DFT results

orthorhombic BaAg2SnS4(0 0 1) (space group I222, no. 23), 8.3 Å film / SevenNet-l3i5 (machine-learned potential) / E_surf: 0.16 J m-2
YScSi2O7 (space group C2), Sb substituting for Si, 1 in 6 / PBEsol / theoretical widest band gap in the vicinity of the Fermi level: 2.185 eV / theoretical HOMO-LUMO energy gap ΔE_HL: 0.545 eV
monoclinic SnPtTe4 (space group P2/m, no. 10), neutral v_{Te} (next to 1 Pt and 2 Sn), 24-atom cell / PBEsol / density of electronic states g(E) within roughly 0.4 eV on either side of the Fermi level: 0.463 states/eV per atom
orthorhombic InGaAlP3(0 1 0) (space group Imm2, no. 44), 4.0 Å film / optB88-vdW / ionization potential: 5.57 eV
trigonal SnGe2 (space group P3m1, no. 156), In_{Ge} (next to 4 Ge), 1 in 16 / r²SCAN / substitution energy E_sub: 0.06 eV
orthorhombic CoNiB2(0 1 0) (space group Amm2, no. 38), 7.2 Å film / PBE / WF: 4.92 eV
D022 titanium trialuminide(1 0 0), 5.7 Å film / WC / density of electronic states g(E) within roughly 0.2 eV on either side of the Fermi level: 0.870 states/eV per atom
Al2GaP2As (space group P3m1), (11-20) surface, 5.9 Å film / HSE06@PBE / theoretical direct band gap: 1.264 eV
galena (lead sulfide) (space group Fm-3m, no. 225) / PBEsol / theoretical HOMO-LUMO energy gap ΔE_HL: 0.178 eV
trigonal Cd3Se2Te(11-20) (space group P3m1, no. 156), 4.4 Å film / HSEsol / ionization potential: 6.17 eV
IrCoSi4 (space group R-3m) / PBE / density of electronic states g(E) within roughly 0.2 eV on either side of the Fermi level: 0.339 states/eV per atom
rhombohedral PtCdAl4(11-20) (space group R-3m, no. 166), 6.4 Å film / PET-OMat-S (machine-learned potential) / E_surf: 0.98 J m-2
3C-SiC (space group F-43m), As substituting for C, 1 in 27 / PBE+D3(BJ) (remark: doubtful) / total magnetization of the cell: 0.333 Bohr magnetons / max. atomic spin moment m_s: 0.002 Bohr magnetons
omega-Zr (space group P6/mmm), (0001) surface, 8.3 Å film / PBEsol / WF: 3.54 eV [measured: Zr (P63/mmc): work function 4.05 eV (thermionic)]
tetragonal TiMoN(1 1 0) (space group I4_1md, no. 109), 5.9 Å film / LDA / WF: 3.84 eV
rhombohedral Ga6P5As (space group R3, no. 146), Al_{Ga} (site 3 of 4), 1 in 12 / PBE / cell length a: 6.769 Å / lattice parameter c: 19.32 Å / mean distance between the dopant and its 4 nearest neighbours: 2.390 Å / relative variation of the volume per atom: 0.064 %
molybdenum disulfide, neutral Mo_{S} in a sheet, 36-atom cell / r²SCAN / total magnetization of the cell: 2 Bohr magnetons / max. atomic spin moment m_s: 2.015 Bohr magnetons
monoclinic aluminum monoselenide (space group C2/m, no. 12), nanosheet, 2 layers / r²SCAN+D3(BJ) / hole effective mass (harmonic mean over directions): 1.199 mₑ
tetragonal CoZrP2 (space group P4/nmm, no. 129) / PBE / mean atomic volume: 14.4 A^3/atom
beta-quartz silica / PBEsol / heat of formation: -2.86 eV per atom [measured: SiO2 (alpha quartz, P3121): formation enthalpy -910.94 kJ/mol]
orthorhombic NaLi3Cu4O4 (space group Imm2, no. 44) / r²SCAN / hole effective mass (harmonic mean over directions): 4.382 mₑ / alloy formation enthalpy from the I4/mmm parent compounds LiCuO and NaCuO: 47.37 meV/atom
Cd2ZnS2Se (space group Imm2), (100) surface, 8.1 Å film / PBEsol / E_surf: 0.41 J m-2
rhombohedral AlBSb2 (space group R3m, no. 160), neutral v_{Al}, 28-atom cell / r²SCAN / average outward movement of the atoms coordinating the defect site: -0.315 Å / largest displacement of a host atom: 0.409 Å
orthorhombic In2GaP3 (space group Cmc2_1, no. 36) / LDA / heat of formation: -0.28 eV per atom
trigonal Sn2SeS3 (space group P-3m1, no. 164) / r²SCAN+rVV10 / heat of formation: -0.56 eV per atom
orthorhombic Cd3ZnTe2Se2 (space group Cmm2, no. 35) / PBEsol+D3 / heat of formation: -0.43 eV per atom
V3B2 (space group P4/mbm) / PBEsol / heat of formation: -0.76 eV per atom [measured: formation enthalpy -0.63 eV/atom (298 K)]
monoclinic CoNiSi4(0 0 1) (space group C2/m, no. 12), 19.3 Å film / PBEsol / mean nearest-neighbour (NN) spacing: 2.286 Å / vertical distance between the film's topmost and bottommost nuclei: 18.33 Å / minimum nearest-neighbour distance: 2.246 Å
orthorhombic Ti2N2O(0 1 0) (space group Cmc2_1, no. 36), 12.0 Å film / PBEsol / ionization potential: 4.66 eV
trigonal TaNbN (space group P31m, no. 157) / PET-MAD-S 1.6 (machine-learned potential) / elastic stiffness constant C44: 123.6 GPa / Poisson's ratio (Hill): 0.307
tetragonal silicon ditelluride(1 1 0) (space group I-42d, no. 122), 15.5 Å film / PBE / theoretical direct band gap: 1.017 eV
rhombohedral CoNiCu4 (space group R-3m, no. 166), Pd_{Ni}, 1 in 4 / PBEsol / cell length a: 3.856 Å / lattice parameter c: 18.78 Å / mean distance between the dopant and its 8 nearest neighbours: 2.467 Å / relative variation of the volume per atom: 2.121 %